DFT results

Compound  Space group  System  Method  Remark  A_iso(²⁹Si) [MHz]  Anisotropic ²⁹Si hyperfine constant b (A∥ = a + 2b) [MHz]
4H-SiC  P63mc  Mg on Si's site next to P on C's site, 4H polytype, charge 0, spin 1/2, on the quasi-cubic site of C and the quasi-cubic site of Si, about Cs symmetry, nucleus: Si with 4 C at 1.87 to 1.91 Å, 1.88 Å from the atom with the most spin  r²SCAN on HSE06 geometries  the isotropic part lacks core polarization  24.0  -0.71